Calculated properties

YAlGa2N4 (I-4) (+1.6% uniaxial strain along [001]) was studied in PET-OMAD-S (machine-learned potential), where its volume equals 12.6 Å³/atom.
Within PET-MAD-S 1.6 (machine-learned potential), AgGaOS (#25) (-3.6% biaxial strain in the (010) plane) is found to have a strain energy of 24.05 meV atom⁻¹ and a mean in-plane stress (negative in compression) of -6.375 GPa.